First-principles data

Mo2Rh2Cu (I4mm) was studied in r²SCAN, where its cell volume per atom equals 14 Å³/atom.

Within PBE+D3(BJ), Hf2Zr2SnS10 (P-3m1, #164) (-0.75% biaxial strain in the (0001) plane) is found to have a cell volume per atom of 22 Å³/atom.

Within LDA, CdI2-type PtO2 (+1.2% biaxial strain in the (0001) plane) is found to have a cell volume per atom of 11 Å³/atom.

Pb2ZrTiO6 (P4mm) was studied in BLYP (remark: doubtful: it relaxed to a cell whose proportions differ from the given one's by over 8%), where its cell volume per atom equals 16 Å³/atom.